DFT results

At the DFT (r2SCAN) level, half-Heusler NaMgP shows a calculated band gap of 2.1 eV.

According to DFT (PBEsol), Fr₂CaCl₄ (I4/mmm) has a calculated band gap of 4.8 eV.

At the hybrid DFT (HSE06) level, Ga₃SbNAs₃ (Pmm2) (using the Ga₃AlNAs₃ cell parameters) shows a calculated band gap of 0.0 eV.

According to hybrid DFT (HSE06), La₅YAu₄Ag₂ (I4mm) has a calculated band gap of 0.0 eV.